First-principles data

Task: estimate the vdW-DF-cx result for TiSiC2 (space group No. 186).
Answer: formation enthalpy -0.12 eV/atom

Task: estimate the PBE result for aluminum antimonide (AlSb) (space group No. 71).
Answer: formation enthalpy 0.06 eV/atom
As measured, AlSb (cubic, F-43m) has a formation enthalpy of -50.2 kJ/mol, or -0.26 eV/atom (298 K).

Q: What does PBE give for L12 Fe3Pd (alternating spin-up and spin-down (111) planes)?
A: The DOS near E_F (about ±0.4 eV) is 1.611 states/eV per atom, the largest on-site spin moment is 2.426 μB and the energy difference E − E(FM start) is 187.2 meV per Fe atom.

Q: What does LDA give for Ca4CSeI2 (space group No. 12)?
A: The harmonic mean of the directional hole effective masses is 1.953 mₑ.

Q: What does PBE give for Dy5Fe2Rh12C10 (space group No. 69)?
A: The cell parameter a is 5.304 angstrom, the cell parameter along the b axis is 9.080 angstrom and the lattice parameter c is 30.70 angstrom.

Task: estimate the PBE+D3(BJ) result for ordered Sb2Se1.5Te1.5 (space group No. 12) (P = 1.5 GPa).
Answer: mean atomic volume 28.3 Å3/atom

Q: What does PBE+D3(BJ) give for SnPtS4 (space group C2/m) (-1% biaxial strain in the (100) plane)?
A: The calculated band-gap energy is 0.69 eV.

Q: What does PET-OMat-S (machine-learned potential) give for Au5Sn (space group No. 155) (+1.5% biaxial strain parallel to (0001), zero out-of-plane strain)?
A: The total energy per atom referenced to zero strain is 5.739 meV atom⁻¹ and the average in-plane stress (σ_xx + σ_yy)/2 (tensile > 0) is 3.111 GPa.

Q: What does vdW-DF-C09 give for CdSn5O6 (space group P4mm)?
A: The formation enthalpy is -1.40 eV/atom.

Task: estimate the rev-vdW-DF2 result for Ge2VSbTe5 (space group No. 156).
Answer: formation enthalpy -0.11 eV/atom

Q: What does SevenNet-l3i5 (machine-learned potential) give for MgZrRuZn (space group No. 216)?
A: The Hill-averaged shear modulus G_H is 18.40 GPa, the VRH-averaged elastic modulus E is 52.15 GPa, the c11 is 112.4 GPa, the c12 is 101.2 GPa, the c44 is 38.52 GPa and the polycrystalline Poisson's ratio ν (Hill average) is 0.417.

Q: What does GFN1-xTB (tight binding) give for WMo3S4Se4 (space group No. 6) (remark: doubtful: it relaxed to a cell whose proportions differ from the given one's by over 8%)?
A: The calculated smallest direct gap is 1.320 eV.

Q: What does PBEsol give for fluorite-type platinum dialuminide?
A: The bulk modulus is 140 GPa.

Q: What does PET-OMAD-S (machine-learned potential) give for MgHgSe2 (space group R3m)?
A: The softest optical mode frequency at q = 0 (negative if unstable) is 27.80 cm^-1.

Q: What does PBE give for FeNi7 (space group No. 225)?
A: The magnetization M is 0.90 μ_B/atom.

Task: estimate the GFN1-xTB (tight binding) result for NbWS4 (space group No. 8) (+2% biaxial strain parallel to (100), zero out-of-plane strain).
Answer: DOS near E_F (about ±0.2 eV) 0.833 states/eV per atom, total energy per atom referenced to zero strain 8.223 meV atom⁻¹ and average in-plane stress (σ_xx + σ_yy)/2 (tensile > 0) 3.360 GPa

Task: estimate the PBEsol result for Th2PtAu3 (space group P-6m2) (on the lattice of Th2CoAu3).
Answer: DOS near E_F (about ±0.2 eV) 0.717 states/eV per atom

Q: What does LDA give for a sheet of vanadium ditelluride (VTe2) (remark: doubtful)?
A: The magnetization M is 0.02 μ_B/atom.

Q: What does PBE give for HfWN2 (space group No. 174) (under biaxial strain of +0.8% in the (0001) plane)?
A: The DOS near E_F (about ±0.4 eV) is 0.164 states/eV per atom, the total energy per atom referenced to zero strain is 2.737 meV atom⁻¹ and the average in-plane stress (σ_xx + σ_yy)/2 (tensile > 0) is 4.745 GPa.

Q: What does PBE give for B2 ScRu?
A: The DOS near E_F (about ±0.2 eV) is 0.875 states/eV per atom and the average Fermi velocity is 5.403 10⁵ m/s.

Q: What does PET-OMat-S (machine-learned potential) give for MnFe2Co (space group No. 10) (under biaxial strain of +2% in the (001) plane)?
A: The mean atomic volume is 11.6 Å3/atom.

Q: What does PET-MAD-S 1.6 (machine-learned potential) give for Al3P2As (space group No. 25) (shear strain of +3.6% between the [001] and [100] directions)?
A: The softest optical mode frequency at q = 0 (negative if unstable) is 76.94 cm^-1.

Q: What does PBEsol give for WMnB8 (space group No. 10)?
A: The DOS near E_F (about ±0.2 eV) is 0.159 states/eV per atom, the spin polarization P close to the Fermi level is 19.40 % and the largest on-site spin moment is 0.603 μB.

Task: estimate the PBEsol result for TaW2N3 (space group No. 164) (in the TaNb2N3 lattice).
Answer: DOS near E_F (about ±0.2 eV) 0.507 states/eV per atom